First-principles data

| Formula | Space group | Case | measured | Functional | Remark | Result |
|---|---|---|---|---|---|---|
| polar Pca2₁ ZrO2 containing La on 12.5% of cation sites together with compensating O-site vacancies on 3.12% of O sites | - | (001) film, biaxial strain ε = +2%, one quasi-random cation arrangement in a Zr28La4O62 cell | - | r2SCAN+rVV10 | the polar phase is strongly distorted | effective coordination number of La 7.2; average first-shell bond length of La 2.443 Å; effective coordination number of Zr 6.3; average first-shell bond length of Zr 2.151 Å; effective coordination number of O 3.2; average first-shell bond length of O 2.168 Å |
| bare TiN(100) | - | reaction HfCl4 → HfCl3* + Cl* (dissociative adsorption), 1.16 nm² cell | - | r2SCAN+rVV10 | its electronic state is in doubt | zero-point energy correction to the activation energy from the adsorbed state -0.02 eV; difference in zero-point energy between the transition state and the separated reactants 0.02 eV; zero-point vibrational energy (ZPVE) correction to the reaction energy of the product relative to the separated reactants 0.02 eV |
| clean W(110) | - | full inhibitor layer of benzoic acid (bound by PhCOOH → C7H5O2* + ½ H2), 1.48 nm² supercell, coverage of 2.0 molecules/nm² | - | rev-vdW-DF2//r2SCAN+rVV10 | r2SCAN+rVV10 missed its lab check on layers' densities and losses | mean reaction energy, ΔE_rxn, per molecule -4.13 eV; re-adsorption reaction energy of the least strongly bound molecule -4.27 eV |
| a-InZnO (In:Zn = 1:3) | - | In atom (bonded to 6 O; to 5 O without the defect; 3.90 Å from the defect) at an O vacancy (charge 0; the missing O was bonded to 1 In and 3 Zn; nearest metals Zn at 1.8 Å, Zn at 1.8 Å, Zn at 1.8 Å, In at 2.2 Å and Zn at 3.1 Å) | - | r²SCAN | not checked against measurements; a learned potential made the glass; includes a lasting rearrangement of the glass; with the core hole its sign may differ | ΔE_B(In 1s, initial state) with respect to the pristine-film In average 0.16 eV; ΔE_B(In 1s, initial state) with respect to the same site in the defect-free cell -0.06 eV |
| acac adsorbed on Ru(10-15) | - | acac: acetylacetonate | - | rev-vdW-DF2 | - | d(O_ads–Ru_surf), shortest 1.98 Å; d(C_ads–Ru_surf), shortest 2.20 Å; r_max(C–C), adsorbate-internal bonds 1.51 Å; max. C-O bond length (adsorbate) 1.36 Å |
| aluminum nitride | #186 | Holt-type inversion boundary lying in the (10-10) plane, after a lateral shift from the ideal structure | - | r²SCAN | - | dilatation normal to the fault plane 0.203 Å |
| GaCl3 on an a-InGaZnO4 surface with an OH density of 6.9 nm⁻² | - | 0.86 intact molecules per nm² | - | r2SCAN+rVV10 | one small patch, and a learned potential made the glass; the surface is metastable, as it has a lower form; at best metastable, as a reacted form is lower in r2SCAN+rVV10 | length of the shortest adsorbate-to-surface Ga-O bond 1.89 Å; length of the shortest O-H···Cl H-bond, measured from the surface H atom to the acceptor 2.20 Å; largest change in Ga-Cl bond length on adsorption 0.093 Å |
| O interstitial in amorphous In2O3 | - | at a site where it rests at charge 0 as a peroxide ion, with O bonded to In at 2.13 Å, and O bonded to In at 2.11 Å, In at 2.17 Å | - | HISS | a learned potential made the glass; not checked against measurements, and a related check on crystals missed; one site in one model; includes a lasting rearrangement of the glass | (2-/0) level's depth below the conduction band minimum 0.75 eV; (2-/0) level relative to the valence band maximum 2.26 eV |
| rhodium metal | #225 | - | cohesive energy 556.9 kJ/mol (atomisation enthalpy at 298 K) | rev-vdW-DF2 | - | E_coh per atom 6.11 eV per atom |
| gaseous FeCl2(CO)3⁺ | - | sextet, cation of: tricarbonyldichloroiron | - | ωB97X-D3(BJ) | a ground state's spin is unsure | minimum Hirshfeld spin population of an individual coordinated CO 0.06; Hirshfeld spin pop. per CO ligand (max) 0.07 |
| α-Al2O3 | R-3c | interstitial Au, net spin 1 μB at charge +2 and 0 μB at charge +1 | - | HSE | the same atoms are lower as another defect; it has rearranged away from the named sites; such values missed their lab check | ΔE_rel at q = +2, initial geometry q = +1 1.34 eV; Huang–Rhys factor S for relaxation in charge state +2 from the geometry of charge state +1 59; effective mode energy in charge state +2, one-dimensional +2/+1 configuration coordinate 17 meV; ΔE_rel at q = +1, initial geometry q = +2 1.67 eV; Huang–Rhys factor S for relaxation in charge state +1 from the geometry of charge state +2 79; effective mode energy in charge state +1, one-dimensional +2/+1 configuration coordinate 17 meV |
| gaseous AlOBr | - | name: bromooxoaluminium | - | ωB97M-V//ωB97X-D3(BJ) | not checked against measurements | IE_v 9.98 eV; adiabatic ionization energy 9.70 eV; vertical EA 0.99 eV; adiabatic electron affinity E_ea 1.69 eV; vertical electron detachment energy of the anion 2.56 eV |